{"compound": "amorphous InGaZnO4 (cooled at 3 K/ps)", "system": "O atom (bonded to 1 In and 3 Ga; 3.02 Å from the defect) at an O vacancy (charge +2; the missing O was bonded to 3 In and 1 Zn; nearest metals In at 2.2 Å, In at 2.3 Å, In at 2.6 Å, Zn at 2.7 Å and Ga at 3.1 Å)", "method": "r2SCAN", "remark": "not checked against measurements; a learned potential made the glass; without the cell's charged background, about 0.2 eV higher per unit of positive charge; with the core hole its sign may differ", "initial-state O 1s core-level binding energy shift relative to the O average in the defect-free film [eV]": 0.73, "O 1s binding energy shift in the initial-state approximation, relative to the same atom without the defect [eV]": 0.44}